Calculated properties

a-In-Ga-O (cation ratio In:Ga = 1:2), 14 O atoms (those within 4 Å of the defect) at an O vacancy (charge +2; the missing O was bonded to 3 Ga; nearest metals Ga at 1.9 Å, Ga at 2.2 Å, Ga at 2.6 Å, In at 2.8 Å and Ga at 3.1 Å)
functional: DFT-r2SCAN
remark: not checked against measurements; a learned potential made the glass; includes a lasting rearrangement of the glass; without the cell's charged background, about 0.2 eV higher per unit of positive charge
mean initial-state ΔE_B(O 1s) relative to the same atoms with no defect: 0.03 eV

CH3CHCH2N(CH3)CH3* → CH3N(CH3)CH2CHCH2* + H* on Al/Cu-terminated θ-CuAl2(101)
functional: rev-vdW-DF2
remark: this method missed its lab check
intrinsic activation energy of the surface step, from the adsorbed reactant: 1.48 eV

InF3(01-12), reaction In(OH)* + F* + H2O(g) → In(OH)2* + HF(g) at a top In atom (originally bonded to 6 F), 1.17 nm² cell
functional: RPBE//r2SCAN+rVV10
remark: not checked against measurements
reaction energy for uptake of the ligand: 0.26 eV

a-InGaZnO4 (6.9 OH/nm²), band of the O-H stretch of weakly hydrogen-bonded OH bonded to Ga and In (one mode per cell) at the reacting site before the step O-Si(SiCl3)Cl2* + H2O → O-Si(SiCl3)Cl(OH)* + HCl (earlier: Si2Cl6 binds at O-H and loses Cl as HCl; SiCl3 = trichlorosilyl), computational cell 1.2 nm² in area
functional: r2SCAN+rVV10
remark: not checked against measurements; one small patch, and a learned potential made the glass
infrared intensity I_⊥ (per cell, field perpendicular to the surface plane): 53 km/mol

Mg_5/W2N(001), tetragonal β-Mo2N prototype, unterminated, lowest-energy structure found, unreacted with the surface
functional: DFT-PBEsol
remark: the same calculation in r2SCAN+rVV10 missed its lab check; a larger cell may hold a lower, longer shape; the surface is metastable, as it has a lower form
energy gain per atom on clustering of isolated adatoms (positive if clustering is favourable): 0.27 eV
reaction energy for cluster(N) → cluster(N−1) + isolated adatom, all adsorbed: 0.30 eV
E_f/atom, referenced to the bulk metal: -0.65 eV
cluster binding energy per atom with respect to atoms in vacuum (> 0 if bound): 2.36 eV
dissociation energy into adsorbed 3-atom and 2-atom clusters: 0.62 eV

a-GeS2, one HF molecule
functional: transition-state theory on PBE0-D3(BJ) on r2SCAN+rVV10 geometries
remark: not checked against measurements; a learned potential made the glass; may hold only below about 10^4 Pa; uncertain by an order of magnitude or more; a real film may be far more permeable
5-cell median of log₁₀ permeability at 25 °C in the dilute limit, with permeability in mol·m/(m²·s·Pa): -13.8

a-GeSe, reaction Ge-Ge + H2O → Ge-OH + H-Ge of one molecule with one Ge-Ge bond, on average for 3 bonds taken as representative
functional: PBE0-D3(BJ) on r2SCAN+rVV10 geometries
remark: the same calculation in r2SCAN+rVV10 missed its lab check on reaction energies; a learned potential made the glass; many such bonds gave no path; at some sites the attacked bond doesn't fully break; at some sites it includes a lasting rearrangement of the glass
Δ_rE relative to the infinitely separated molecule and glass, negative if exoergic: 0.93 eV

freestanding (101)-oriented tetragonal Hf0.5Zr0.5O2 (P42/nmc) thin film with a thickness of 5 cation layers, 3.6 x 3.6 x 5.2 Å reference cell for hkl, interleaved Hf and Zr planes, top and bottom surfaces each with 3 HCl adsorbed per 45 Å² cell
functional: r2SCAN on r2SCAN+rVV10 geometries
remark: not checked against measurements; the bare film is only metastable; it may have no barrier to the lower form; only metastable
ΔE_ads per HCl vs. the bare slab (exothermic if negative): -1.334 eV

Hf0.5Zr0.5O2/SiO2 gate stack on Si(001), O atom (bonded to 3 Si at 1.77 to 1.82 Å; 4.4 Å from the defect's centre; at the Si/SiO2 interface at the channel's lower face) at an O vacancy (charge +2; 2.3 Å into the amorphous SiO2 from the SiO2/Hf0.5Zr0.5O2 interface nearest the channel's lower face) in a stack
functional: DFT-HSE06
remark: one small model of the interface; includes a wider rearrangement of the stack; atoms move off their sites
ground-state IAO charge of O: -0.84 e

(2×1) Si(100) with one chlorine atom chemisorbed on each atom of the surface dimers, etch step (*Si)2(*SiCl)SiCl + Cl2(g) → (*Si)2SiCl2 + *SiCl2 (Cl2 breaking the Si-Si dimer bond; biaxially strained by -2%), simulation box with 1.14 nm² in-plane area
functional: r2SCAN+rVV10
remark: its k-points omit Γ, so the gap may be too wide
highest occupied orbital energy of the initial slab on the absolute vacuum scale: -6.03 eV
E_LUMO (slab, before reaction, vs. vacuum): -4.59 eV
E_HOMO − E_vac of the slab (after the step, any gaseous product desorbed): -5.99 eV
lowest unoccupied eigenvalue of the reacted slab, referenced to the vacuum level, with no gas-phase products present: -4.56 eV

a-In-Zn-O (cation ratio In:Zn = 1:2), O atom (bonded to 2 In and 2 Zn; 3.77 Å from the defect) at interstitial H (charge +1; as a hydroxyl; nearest metals Zn at 2.4 Å, Zn at 2.5 Å, Zn at 2.6 Å, In at 2.7 Å and Zn at 3.0 Å)
functional: LAK on r2SCAN geometries
remark: such values missed their lab check; a learned potential made the glass
¹⁷O NMR quadrupolar coupling parameter C_Q: -2.20 MHz

hydroxylated α-Al2O3(0001), with 15.3 bridging OH per nm², reaction O-AlMeCl* + H2O2 → O-AlCl(OMe)* + H2O (oxidant's insertion; following O-H* + AlMe2Cl → O-AlMeCl* + CH4; the grafted Al is bonded to one O and two OH of the surface), 1.37 nm² cell
functional: r2SCAN+rVV10
final length of the Al-O bond formed in the reaction: 1.78 Å
final length of the C-O bond formed in the reaction: 1.41 Å